{"compound": "Li2TaNbO6", "space_group": "R-3, #148", "system": "uniaxial strain ∥ [1-100]: +2%", "method": "WC", "calculated VBM–CBM gap [eV]": 2.8}
{"compound": "SrCr2SiO6", "space_group": "Cc, #9", "method": "PBE+U", "magnetization M [μB/atom]": 0.6}
{"compound": "WVS2Te2", "space_group": "P3m1, #156", "method": "HSE", "maximum atom-resolved spin moment [Bohr magnetons]": 1.424}
{"compound": "TaW", "space_group": "Cmmm, #65", "system": "uniaxial strain ∥ [001]: -2.25%", "method": "GGA-PBE", "average volume per atom [Å³ per atom]": 17}